Calculated properties

r²SCAN gives Heusler ScCu₂In (space group Fm3̄m) a net magnetic moment of 0.00 μB per atom.